First-principles data

Within PBEsol, the V_Al⁰ defect in 2H-AlP (36-atom cell) (remark: doubtful: the moment doesn't fit the electron count, so bands are partly filled on this k-mesh) is found to have a total spin moment per cell of 1.5 Bohr magnetons and a highest spin magnetic moment among all atomic sites of 0.270 Bohr magnetons.
ordered Sn₀.₅Si₀.₁₂₅Ge₀.₃₇₅O₂ (Imm2) was studied in LDA (remark: doubtful: it includes the strain energy of another functional's geometry), where its energy relative to the composition-weighted average of SnGeO₄ and SnSiO₄ in their Immm forms equals 4.327 meV atom⁻¹.
VMnSi₄(100) surface (C2/m) (3.8 Å film) was studied in PBEsol, where its average DOS within approximately ±0.2 eV of the Fermi level equals 0.958 states/eV per atom, its spin polarization near the Fermi level equals 30.57 % and its highest spin magnetic moment among all atomic sites equals 0.834 Bohr magnetons.
Within PBEsol, WMo₂Si₆(001) surface (C222) (13.2 Å film) is found to have an electron work function of 4.25 eV.
Within r2SCAN, the V_Mg⁰ defect in half-Heusler MgCuSn (24-atom cell) is found to have an average DOS within approximately ±0.4 eV of the Fermi level of 0.375 states/eV per atom.
Within MACE-MPA-0 (machine-learned potential), a vanadium-on-hafnium substitution in C15 HfZn₂ (Fd3̄m) (1 in 8) is found to have a substitution energy of 0.57 eV.
The N_O defect in rutile GeO₂ (1 in 16) was studied in optB88-vdW (remark: doubtful: it includes the strain energy of another functional's geometry), where its substitution energy equals 3.88 eV.
The P_Se defect (site 1 of 3) in MoVSSe₃ (P3m1) (under -1% of biaxial strain in the (0001) plane, 16.7% P) was studied in r2SCAN, where its average DOS within approximately ±0.4 eV of the Fermi level equals 0.183 states/eV per atom, its spin polarization near the Fermi level equals -28.12 %, its total spin moment per cell equals 0.845 Bohr magnetons and its highest spin magnetic moment among all atomic sites equals 0.894 Bohr magnetons.